gas-phase reaction Al(iPr-amd)Cl2 → AlHCl2 + CH3CH(CH3)NC(CH3)NC(CH3)CH3, iPr-amd: N,N'-diisopropylacetamidinate by PBE0-D3(BJ) (remark: not checked against measurements) -> ΔH_298K of reaction 321.2 kJ mol⁻¹, ΔS$_{rxn}$ (298 K, 1 bar) 197 J/(mol K)
gas-phase protolysis Ir(C2H4)2Cp + HCl → Ir(C2H4)2Cl + CpH by PBE0-D3(BJ)//ωB97X-D3(BJ) (remark: the same calculation in ωB97M-V missed its lab check on transition metals' reaction enthalpies) -> 298 K reaction enthalpy 114.9 kJ mol⁻¹